Q: What does rev-vdW-DF2 give for Ir(acac)(CO)2 on the Zn-precovered Ir(111) slab, 15.5 Zn nm⁻² (1.61 nm² cell, acac: acetylacetonate)?
A: The closest Ir(ads)–Zn(surf) contact is 3.01 Å, the largest C-C bond length inside the adsorbate is 1.50 Å, the intra-adsorbate Ir–O bond length is 2.05 Å, the maximum C-O bond length within the adsorbate is 1.29 Å and the intra-adsorbate Ir–C bond length is 1.85 Å.